First-principles data

At the HSE06 + spin-orbit coupling level, conduction-band electrons in ZnMoN2 [P6_3/mmc, no. 194] shows a thermopower at 600 K for a doping level of 1e+18 cm⁻³ of -654 μV/K, a thermopower at 600 K for a doping level of 1e+19 cm⁻³ of -456 μV/K, a thermopower at 600 K for a doping level of 1e+20 cm⁻³ of -262 μV/K and a thermopower at 600 K for a doping level of 1e+21 cm⁻³ of -103 μV/K. At the r²SCAN + spin-orbit coupling level, electrons in Ag2TiTeO6 [R3] shows a thermopower at 600 K for a doping level of 1e+18 cm⁻³ of -520 μV/K, a thermopower at 600 K for a doping level of 1e+19 cm⁻³ of -325 μV/K, a thermopower at 600 K for a doping level of 1e+20 cm⁻³ of -157 μV/K and a thermopower at 600 K for a doping level of 1e+21 cm⁻³ of -46 μV/K. According to r²SCAN + spin-orbit coupling, hole transport in NaI·2H2O [P-1, no. 2] has a thermopower at 600 K for a doping level of 1e+18 cm⁻³ of 775 μV/K, a thermopower at 600 K for a doping level of 1e+19 cm⁻³ of 576 μV/K, a thermopower at 600 K for a doping level of 1e+20 cm⁻³ of 378 μV/K and a thermopower at 600 K for a doping level of 1e+21 cm⁻³ of 175 μV/K. According to HSE06, hole transport in Nd4O4Se3 [Amm2, no. 38] has a thermopower at 600 K for a doping level of 1e+18 cm⁻³ of 695 μV/K, a thermopower at 600 K for a doping level of 1e+19 cm⁻³ of 497 μV/K, a thermopower at 600 K for a doping level of 1e+20 cm⁻³ of 299 μV/K and a thermopower at 600 K for a doping level of 1e+21 cm⁻³ of 106 μV/K. At the r²SCAN + spin-orbit coupling level, hole transport in La2AuAs2O [C2/m, no. 12] (remark: The undoped crystal's own electrons and holes change the coefficient by 10 μV/K or more up to 10¹⁹ per cm³ at 300 K, up to 10²⁰ at 600 K and up to 10²⁰ at 900 K, and the second set's often at heavier doping and lower temperature too. Those values, of which some even have their sign reversed, hang on the gap, and on giving electrons and holes the same relaxation time. r2SCAN usually makes a gap too narrow. HSE06 gives these bands a gap of 0.27 eV) shows a thermopower at 600 K for a doping level of 1e+18 cm⁻³ of -18 μV/K, a thermopower at 600 K for a doping level of 1e+19 cm⁻³ of 43 μV/K and a thermopower at 600 K for a doping level of 1e+20 cm⁻³ of 136 μV/K. At the HSE06 + spin-orbit coupling level, conduction-band electrons in Ge2P2S6 [Pc, no. 7] shows a thermopower at 600 K for a doping level of 1e+18 cm⁻³ of -614 μV/K, a thermopower at 600 K for a doping level of 1e+19 cm⁻³ of -416 μV/K, a thermopower at 600 K for a doping level of 1e+20 cm⁻³ of -223 μV/K and a thermopower at 600 K for a doping level of 1e+21 cm⁻³ of -67 μV/K. At the HSE06 + spin-orbit coupling level, hole transport in Ca3Rh(CN)3 [P6_3/m, no. 176] shows a thermopower at 600 K for a doping level of 1e+18 cm⁻³ of 792 μV/K, a thermopower at 600 K for a doping level of 1e+19 cm⁻³ of 594 μV/K, a thermopower at 600 K for a doping level of 1e+20 cm⁻³ of 395 μV/K and a thermopower at 600 K for a doping level of 1e+21 cm⁻³ of 193 μV/K. According to r²SCAN + spin-orbit coupling, conduction-band electrons in Mg2HgTe3 [Cc, no. 9] has a thermopower at 600 K for a doping level of 1e+18 cm⁻³ of -368 μV/K, a thermopower at 600 K for a doping level of 1e+19 cm⁻³ of -186 μV/K and a thermopower at 600 K for a doping level of 1e+20 cm⁻³ of -95 μV/K. At the r²SCAN + spin-orbit coupling level, hole transport in NaInSe2 [R-3m, no. 166] shows a thermopower at 600 K for a doping level of 1e+18 cm⁻³ of 754 μV/K, a thermopower at 600 K for a doping level of 1e+19 cm⁻³ of 556 μV/K, a thermopower at 600 K for a doping level of 1e+20 cm⁻³ of 359 μV/K and a thermopower at 600 K for a doping level of 1e+21 cm⁻³ of 169 μV/K. At the r²SCAN + spin-orbit coupling level, holes in Ga2TeSe2 [Cc] shows a thermopower at 600 K for a doping level of 1e+18 cm⁻³ of 586 μV/K, a thermopower at 600 K for a doping level of 1e+19 cm⁻³ of 390 μV/K, a thermopower at 600 K for a doping level of 1e+20 cm⁻³ of 207 μV/K and a thermopower at 600 K for a doping level of 1e+21 cm⁻³ of 82 μV/K. At the HSE06 + spin-orbit coupling level, hole transport in LaGaOSe2 [Pca2_1, no. 29] shows a thermopower at 600 K for a doping level of 1e+18 cm⁻³ of 544 μV/K, a thermopower at 600 K for a doping level of 1e+19 cm⁻³ of 348 μV/K, a thermopower at 600 K for a doping level of 1e+20 cm⁻³ of 176 μV/K and a thermopower at 600 K for a doping level of 1e+21 cm⁻³ of 86 μV/K. According to HSE06 + spin-orbit coupling, hole transport in BaSn(BO3)2 [R-3, no. 148] (remark: The holes are so heavy that they may hop rather than move in bands, which the calculation assumes) has a thermopower at 600 K for a doping level of 1e+18 cm⁻³ of 842 μV/K, a thermopower at 600 K for a doping level of 1e+19 cm⁻³ of 644 μV/K, a thermopower at 600 K for a doping level of 1e+20 cm⁻³ of 445 μV/K and a thermopower at 600 K for a doping level of 1e+21 cm⁻³ of 245 μV/K.